monoclinic RhRuS4 (space group P21/c)
functional: r2SCAN
C11: 333 GPa
C12: 74.1 GPa
C13: 71.3 GPa
C22: 309 GPa
C23: 84.7 GPa
C33: 289 GPa

SrMgSbI (space group R-3m)
functional: r2SCAN+rVV10
dNN(Mg–Sb): 2.87 Å
dNN(Sr–I): 3.27 Å

monoclinic ZrTiTe4 (space group P2/m)
functional: r2SCAN+rVV10
remark: metallic, and in good metals electrons carry most of the heat
electronic thermal conductivity at 300 K from the Wiedemann–Franz law (r2SCAN): 4.8 W/m·K
B/G: 1.44
longitudinal elastic wave velocity (vl): 3.00 km/s
shear wave velocity: 1.80 km/s
average sound velocity: 1.99 km/s
θD: 193 K
κ_min: 0.39 W/m·K

orthorhombic Na5BiTe4 (space group Immm)
functional: r2SCAN
r²SCAN energy gap without spin-orbit interaction: 1.26 eV

orthorhombic Mg2CoRuGe2 (space group Ibam)
functional: r2SCAN
plasma frequency ωp: 2.85 eV
rms Fermi velocity ⟨v_F²⟩^(1/2): 4.20 ×10⁵ m/s
resistivity–mean free path product (ρλ): 26.7 ×10⁻¹⁶ Ω m²
minimum unscreened plasma frequency: 1.11 eV
ħω_p (max): 4.00 eV
resistivity × MFP along the best axis: 13.1 ×10⁻¹⁶ Ω m²

monoclinic C17H16O4S2 (space group C2/c)
functional: r2SCAN + SOC
spin-orbit-induced spin splitting in the valence band: 0.00 meV
VB spin-splitting coefficient α: 0.00 eV Å
SOC-induced conduction-band spin splitting: 0.00 meV
spin-splitting strength α in the conduction band: 0.00 eV Å

CuNi2Se4 (space group Cmmm)
functional: r2SCAN
main component Vzz of the EFG tensor at Cu: -0.95 ×10²¹ V/m²
quadrupole asymmetry parameter for copper: 0.47
size of the Cu NMR quadrupolar coupling CQ: 5.06 MHz
highest Cu NQR frequency: 2.62 MHz

tetragonal Sr2Ir3PtGa4 (space group P-4m2)
functional: r2SCAN
color coordinate L*: 81
a* coordinate in CIELAB color space: -1
CIELAB yellow-blue coordinate b*: 4
C* (CIELAB color): 4

rhombohedral V2GeN (space group R-3m)
functional: r2SCAN
magnetic moment: 0.00 Bohr magnetons per atom

trigonal Sr3Cu2RuO9 (space group P-3m1)
functional: r2SCAN
bulk modulus: 155 GPa

orthorhombic Ca3SiH2 (space group Cmcm)
functional: r2SCAN
average partial charge on calcium by Bader partitioning: 1.38 e
average partial charge on silicon by Bader partitioning: -2.57 e
average partial charge on hydrogen by Bader partitioning: -0.78 e

monoclinic MnH2F6 (space group C2/c)
functional: HSE06
theoretical Eg (direct): 4.49 eV